Calculated properties

hydrogen interstitial (H_i) in the vicinity of the monolayer MoS₂/a-SiO₂ interface, 0.4 Å into monolayer MoS₂ from interface 2, bonded to 1 O in charge state +1 and to 1 S in charge state -1; HSE06+D3(BJ) (remark: one site in one model; this method missed its lab check); isotropic Mo-95 hyperfine coupling of the atom with the most spin (charge state 0): 42.0 MHz
undercoordinated Ge atom (three bonds to Si, one dangling bond) near the boundary between SiO₂ and the (001) surface of relaxed Si₀.₇₅Ge₀.₂₅, 0.5 Å into the Si0.75Ge0.25 from interface 2, total charge +1, reaction: Ge-H + H in a bond of the channel → bare Ge + H2; r2SCAN + transition-state theory with a kT/h prefactor (remark: one path at one site in one model; may include a change elsewhere in the stack; the same calculation in HSE06 missed its lab check); log10 of the zero-point-corrected reverse rate per second (at 125 °C): 7.0; log10 of the zero-point-corrected reverse rate per second (at 400 °C): 9.7
(001)-oriented ferroelectric PbZr₀.₅Ti₀.₅O₃ film (P4mm) sandwiched between short-circuited VN(001) electrodes, 17 cation planes thick, ending in (Zr,Ti)O2, ordered alloy, rock-salt VN strained to fit the film, abrupt single-domain model; r2SCAN+rVV10 (remark: not checked against measurements; carriers spilled into the film in r2SCAN+rVV10, so barriers and fields reflect a pinned band edge, not the interface); out-of-plane zero-field polarization of the structure in the film's middle: 79.1 μC/cm²
a-In–Ga–Zn–O with cation ratio In:Ga:Zn = 1:3:2, Ga atom (bonded to 4 O; 3.44 Å from the defect) at interstitial H (charge +1; as a hydroxyl; nearest metals Ga at 2.4 Å, In at 2.5 Å, In at 2.5 Å, Zn at 2.7 Å and Ga at 2.9 Å); HSE06 on r2SCAN geometries (remark: such values missed their lab check; a learned potential made the glass); quadrupole coupling C_Q of ⁷¹Ga: -12.5 MHz
α-In₂Se₃-type monolayer of In₂Se₂Te (Se-In-Te-In-Se from the bottom), fixed-cell uniform switching, beginning with the fourfold-coordinated metal underneath and the sixfold-coordinated one on top, s the path length in the coordinates of every atom; r2SCAN+rVV10 (remark: not checked against measurements); energy relative to the start at s = 2.07 Å: -27.8 meV per 5-atom cell; energy relative to the start at s = 2.39 Å: -46.2 meV per 5-atom cell; energy relative to the start at s = 2.63 Å: -52.3 meV per 5-atom cell
O/Ir(111) at θ = 1/4 ML, fcc hollow sites, (2×2), band of the scissor of CH2 bonded to two C (the higher in wavenumber of 2 such; one mode per cell) at the reacting site after the step Ru(EtCp)2 → C14H17Ru* + H* (Ru(EtCp)2 dissociates at a C-H bond of an ethyl's CH3), supercell cross-section 1.0 nm²; r2SCAN+rVV10 (remark: such values missed their lab check in r2SCAN+rVV10; the product may have lower forms); harmonic wavenumber: 1431 cm-1
α-Ga₂O₃ (R-3c) doped with Sb on 1.56% of the Ga sites (6.5×10²⁰ cm⁻³), periodic dopants in charge state q = 0, undoped lattice parameters from r2SCAN, w/o SOC; TASK on r2SCAN geometries (remark: not checked against measurements); calculated mean energy of the Sb s level in the gap (above the valence band edge): 2.82 eV; calculated bottom of the Sb s level in the gap (above the valence band edge): 2.77 eV; calculated top of the Sb s level in the gap (above the valence band edge): 2.83 eV; filling of the Sb s level in the gap: 100 %; share on Sb of the Sb s level in the gap: 35 %
AlP model cluster AlCl₂(H₂O)-PH₂ at the second transition state of its aluminum–phosphorus bond scission by H₃PO₄ in aqueous medium, 3 further explicit waters, etchant at 1 mol/L, a path on which the metal first binds the new group; at this point: Al-O forms; B3LYP-D4/C-PCM (remark: the vibrations don't confirm a saddle); Al-P distance (bond to the leaving group): 2.560 Å; magnitude of the imaginary frequency: 14 cm-1; Al-O distance (forming bond): 3.130 Å; angle between the forming bond and the bond to the leaving group: 81 degrees
otherwise clean InP(110), reaction CH3* → CH2* + H* (decomposition of an adsorbed fragment; the group's H moves to a surface P atom that is three or more bonds from its site, and its C atom bonds to a surface In atom that is two bonds from its site) at two bonded surface atoms (In-CH3 and P-H), 1.47 nm² cell; r2SCAN+rVV10 (remark: this method missed its lab check on barriers); activation barrier: 2.88 eV; reverse barrier: 0.92 eV
amorphous InGaZnO4 with 6.9 OH per nm², band of the O-H stretch of OH bonded to Al and Zn (one mode per cell) at the reacting site after the step O-AlCl2* + H2O → O-AlCl(OH)* + HCl (earlier: AlCl3 monomer binds at O-H and loses Cl as HCl), 1.2 nm² cell; DFT-PBEsol (remark: not checked against measurements; one small patch, and a learned potential made the glass; the product may have lower forms); infrared intensity (per cell, field normal to the surface): 0.6 km/mol
Si, palladium on a lattice site adjacent to hydrogen in an interstitial position, lowest-energy structure taken separately for each charge; DFT-HSE06; transition level above the valence band top at a hydrostatic volume change of -1.5% (+1/0): 0.458 eV; transition level above the valence band top at a hydrostatic volume change of +1.5% (+1/0): 0.457 eV; transition level above the valence band top at -1% strain under uniaxial stress along [110] in the most favourable orientation (+1/0): 0.352 eV; transition level above the valence band top at +1% strain under uniaxial stress along [110] in the most favourable orientation (+1/0): 0.446 eV
Cu (Fm-3m), cleavage through a sheet of Ta on Cu sites in the (100) plane, 3.92 Ta per nm² or 1 per 4 primitive cells of the plane, neutral cell, cut between atomic planes 1.79 Å apart; r2SCAN+rVV10 on r2SCAN geometries (remark: not checked against measurements); relaxed work of separation (both faces together): 4.36 J/m²
Ta(CH₃)₂(NH)Cl₂ adsorbate on an ε-TaN(101̄1) slab with N termination; RPBE//rev-vdW-DF2 (remark: the same calculation in rev-vdW-DF2 missed its lab check; some starts fell apart, so it may be short-lived); formation energy (against Ta(s), CH4(g), HCl(g), NH3(g) and H2(g)): -2.37 eV
amorphous HfO₂ on single-layer WSe₂, Hf atom (bonded to 5 O at 2.03 to 2.13 Å; 2.0 Å from the defect's centre; 2.3 Å into the amorphous HfO2 from the interface) at an O vacancy (charge 0; 1.5 Å into the amorphous HfO2 from the interface) in a stack; HSE06 on HSE06+D3(BJ) geometries (remark: one small model of the interface); intrinsic-atomic-orbital (IAO) charge of Hf (ground state): 1.35 e
θ-Al₂O₃ (C2/m), silicon replacing aluminum adjacent to silicon replacing aluminum, charge +1, spin 1/2, on the Al site with 4 O at a mean 1.77 Å and the Al site with 4 O at a mean 1.77 Å, about Cs symmetry, nucleus: O with 1 Si at 1.71 Å and 3 Al at 2.00 to 2.06 Å, 1.71 Å from the atom with the most spin, mean of 2 alike; PBEsol on HSE06 geometries (remark: this charge is never the stable one); isotropic ¹⁷O hyperfine coupling a: -68.0 MHz; axial ¹⁷O hyperfine coupling b (A∥ = a + 2b): -6.89 MHz; quadrupole coupling eQVzz/h of ¹⁷O: -3.21 MHz; net spin on the atom (in its Voronoi cell): 0.056 electrons
gaseous ZnMe(SiCl3), name: methyl(trichlorosilyl)zinc; binary-encounter-Bethe (BEB) theory on G0W0 levels//ωB97X-D3(BJ) (remark: this method missed its lab check); peak total electron-impact ionization cross section: 19.2 Å²
otherwise clean InN(11-20), reaction CH3* + H* → CH4(g) (recombinative desorption) at two bonded surface atoms (In-CH3 and N-H), 1.40 nm² cell; HSE06-D3(BJ)//r2SCAN+rVV10 (remark: not checked against measurements; the surface rearranged as it relaxed); reaction energy (to the separated products): 1.16 eV; reaction energy (to the adsorbed products, before desorption): 0.84 eV; desorption energy of the gaseous product: 0.32 eV
AlN, germanium replacing aluminum adjacent to hafnium replacing aluminum, charge -1, spin 1/2, about Cs symmetry, nucleus: Al with 4 N at 1.87 to 1.90 Å, 3.01 Å from the atom with the most spin, mean of 2 alike; PBEsol on HSE06 geometries (remark: the isotropic part lacks core polarization); isotropic ²⁷Al hyperfine coupling a: 10.0 MHz; axial ²⁷Al hyperfine coupling b (A∥ = a + 2b): 1.41 MHz
decomposition of chemisorbed or physisorbed HCN to surface-bound CH and N on Al/Ru-terminated RuAl(110); RPBE//rev-vdW-DF2 (remark: not checked against measurements); reaction energy (each species adsorbed separately): -0.38 eV
amorphous In-Ga mixed oxide with a molar In-to-Ga ratio of 1:2, Ga atom (bonded to 4 O; to 5 O without the defect; 2.89 Å from the defect) at an O vacancy holding one H (charge +1; as H on metal; the missing O was bonded to 3 Ga; nearest metals Ga at 1.6 Å, Ga at 2.8 Å, Ga at 2.9 Å, In at 3.1 Å and Ga at 3.5 Å); DFT-r2SCAN (remark: such values missed their lab check; a learned potential made the glass; the sign means little, as η is near 1); quadrupole coupling C_Q of ⁷¹Ga: -26.0 MHz; field-gradient asymmetry η: 0.91
bare, unpassivated (101̄0) GaN, C atom (bonded to H and 2 C; C-C 1.38 to 1.41 Å) of intact adsorbed Pt(MeCp)Me3, coverage = 1.01/nm2; r2SCAN ΔSCF on r2SCAN+rVV10 geometries (remark: not checked against measurements; partly dissociated, with a bond stretched by over 18%; at best metastable, as a reacted form is lower); core-level C 1s binding-energy shift (relative to C bonded to H, 2 C and Pt in gaseous Pt(MeCp)Me3, 1.42, 1.43 and 2.33 Å from its heavy neighbours): -0.97 eV; initial-state part of the C 1s shift (relative to C bonded to H, 2 C and Pt in gaseous Pt(MeCp)Me3, 1.42, 1.43 and 2.33 Å from its heavy neighbours): 0.12 eV; final-state (screening) part of the C 1s shift (relative to C bonded to H, 2 C and Pt in gaseous Pt(MeCp)Me3, 1.42, 1.43 and 2.33 Å from its heavy neighbours): -1.09 eV
H-saturated Ge(100)-2×1 (two H per dimer, one on each Ge), band of the Ge-N stretch of N bonded to two C and Ge (mixed with the motion of the slab's own bonds; the lower in wavenumber of 2 such; one mode per cell) at the reacting site after the step Ge-H* + Hf(NEtMe)4 → Ge-NEtMe* + HfH(NEtMe)3, supercell cross-section 1.3 nm²; r2SCAN+rVV10 (remark: the product may have lower forms); mean length of the stretching bonds: 1.860 Å; Cartesian force constant between the bond's two atoms (along the bond): 14.8 eV/Å²; share of the named motion in the band: 38 %
AsH3 adsorbed on bare TiN(111), ending in Ti, coverage 1.08 per nm², reacted: split into As (on Ti) and 3 × H (on Ti), 3 As-H bonds opened; rev-vdW-DF2 (remark: the same calculation in r2SCAN+rVV10 missed its lab check; other products may be lower); reactive adsorption energy from the gas (negative if exothermic): -7.03 eV
ZnO, chromium replacing zinc, charge +1, spin 3/2, about Cs symmetry, nucleus: O with 1 Cr at 1.88 Å and 3 Zn at 2.03 to 2.05 Å, 1.88 Å from the atom with the most spin; DFT-HSE06; principal ¹⁷O hyperfine value (smallest in size): -0.15 MHz; principal ¹⁷O hyperfine value (middle in size): -2.42 MHz; principal ¹⁷O hyperfine value (largest in size): 8.06 MHz; core-polarization part of the isotropic ¹⁷O hyperfine coupling: 0.56 MHz